DFT (PBEsol) predicts that tetragonal (P42/nmc) ZrO2 with Ga on 6.25% of the cation sites and compensating vacancies on 1.56% of the O sites (clamped to the polar phase's (001) plane at -3% biaxial strain, in its own lowest orientation, one quasi-random Zr30Ga2O63 cell) (remark: not checked against measurements) has a shortest edge of the pseudocubic cell of 4.890 Å, a middle edge of the pseudocubic cell of 5.090 Å and a longest edge of the pseudocubic cell of 5.222 Å.
DFT-LDA predicts that P42/nmc tetragonal ZrO2 containing 3.12% scandium and 3.12% tantalum on the metal sites (zero stress, one Zr30ScTaO64 special quasirandom structure (SQS)) (remark: not checked against measurements) has a shortest edge of the pseudocubic cell of 5.026 Å, a middle edge of the pseudocubic cell of 5.027 Å and a longest edge of the pseudocubic cell of 5.108 Å.